DFT results

(010)-oriented SrZn$_{2}$InGa surface in Imm2, slab thickness = 8.7 Å; DFT (r2SCAN); surface energy 0.88 J/m2
BaSrCaTcO6 in I-4; MS1 (remark: doubtful: it includes the strain energy of another functional's geometry); energy of mixing from Ba2CaTcO6 and Sr2CaTcO6 in the I4/m structure 5.912 meV/atom
WTiMo2Se8 in Pmm2, neutral Mo vacancy (site 2 of 2), 24-atom cell; optB88-vdW; density of states within about 0.4 eV of the Fermi level 0.506 states/eV per atom
Hf$_{2}$Nb$_{2}$Ti$_{3}$C$_{7}$ in R-3m, B at the C position (B$_{C}$) (next to 3 Hf and 3 Nb), 14.3% B-doped; optB88-vdW; density of states within about 0.4 eV of the Fermi level 0.236 states/eV per atom
YAu in P21/m; DFT (LDA); calculated band gap 0.00 eV
Hf2ZnSi in P-1, Ni substituting for Si, 1 in 8; DFT (r2SCAN); density of states within about 0.4 eV of the Fermi level 0.605 states/eV per atom
Zr$_{2}$TiS$_{6}$ in P-3m1, neutral Zr vacancy (V$_{Zr}$), supercell size: 36 atoms, reference: pure elements; DFT (LDA) (remark: doubtful: it includes the strain energy of another functional's geometry); formation energy 9.33 eV
Hf$_{6}$Sb$_{2}$As, film with its surfaces parallel to the (10-10) planes, thickness: approx. 13 Å, indexing: ordered cell; DFT (PBEsol); density of states within about 0.2 eV of the Fermi level 0.668 states/eV per atom
(001)-oriented Y$_{2}$Sc$_{5}$N$_{7}$ surface in C2/m, slab thickness = 14.3 Å; DFT (LDA); electron affinity 4.02 eV
Mn$_{12}$Ge$_{2}$SnSi in Fm-3; SevenNet-0 (machine-learned potential); volume 12.0 Å³/atom
PtTe2 in P-3m1, Hf substituting for Pt, 1 in 9; PET-OMAD-S (machine-learned potential); substitution energy 0.08 eV
BaSi2 in P6/mmm, Mg substituting for Si, 1 in 24; DFT (r2SCAN) (remark: doubtful: the cells may differ in a second way, such as a distortion that only some of them made, so their differences needn't come from the stated change); lattice constant c 5.162 Å; change in volume per atom 1.695 %
In2Al3N5 in I-4m2, neutral N vacancy (site 3 of 3), 50-atom cell, from the pure elements; DFT (r2SCAN); formation energy 3.38 eV
YPd$_{3}$Se$_{4}$ in Pm-3n, neutral O interstitial (O$_{i}$), 32-atom host supercell; HISS (remark: doubtful: the moment doesn't fit the electron count, so bands are partly filled on this k-mesh); calculated gap between filled and empty levels 0.000 eV; net spin moment of the cell 1.25 μB; largest spin moment on one atom 0.931 μB
Ir$_{4}$Cu in I4/m, Ag at the Cu position (Ag$_{Cu}$), 1 of 8 replaced; vdW-DF-cx (remark: doubtful: it includes the strain energy of another functional's geometry); substitution energy 1.12 eV
A15 Nb3Al in Pm-3n; PET-MAD-S 1.6 (machine-learned potential); volume 17.5 Å³/atom